* titanium tantalum vanadium nitride (Ti<sub>2</sub>TaVN<sub>2</sub>) (P4mm, #99): SCAN+rVV10 (remark: doubtful: it includes the strain energy of another functional's geometry) TiVN–TiTaN mixing energy (P4/nmm endmembers as reference) 27.89 meV per atom
* titanium tantalum vanadium nitride (Ti<sub>4</sub>TaV<sub>3</sub>N<sub>4</sub>) (I4mm, #107): r2SCAN (remark: doubtful: the cell and its end members may not have kept one structure) TiVN–TiTaN mixing energy (P4/nmm endmembers as reference) 32.65 meV per atom